First-principles data

We ran r²SCAN+rVV10 on Si(OEt)4 adsorbed on hydroxylated β-Ga2O3(010), with 5.8 terminal OH and 5.8 bridging OH per nm² (associative (non-dissociative) adsorption at 0.73 nm⁻²) (remark: not checked against measurements) and found that its E_ads (negative for stable adsorption) is -1.18 eV. We ran RPBE at r²SCAN's lattice on the N_O–N_O pair in bixbyite indium(III) oxide in Ia-3 (defect charge +3, C2 point symmetry) and found that its bond length r(N–N) in the defect center is 1.195 Å. When the Si_La–N_O pair in hexagonal lanthana in P-3m1 (charge +3, spin 1/2, on the O site with 4 La at a mean 2.39 Å, about C1 symmetry, nucleus: La with 7 O at 2.33 to 2.80 Å and 1 N at 3.01 Å, 3.01 Å from the atom with the most spin) is calculated with r²SCAN on HSE06 geometries (remark: the isotropic part lacks core polarization), the ¹³⁹La isotropic hyperfine coupling constant is -15.4 MHz and the lanthanum-139 axial hyperfine parameter b (with A∥ = a + 2b) is -2.41 MHz. When the reaction 5 Ti(CH3CH(CH3)O)4(g) + 3 SiH3CH3(g) → Ti5Si3(s) + 20 CH3C(CH3)O(g) + 3/2 C2H4(g) + 16 H2(g) is calculated with ωB97M-V with measured sublimation enthalpies and rev-vdW-DF2's formation energy of the solid (remark: this method missed its lab check), the ΔH_298K for the reaction is 26.09 eV.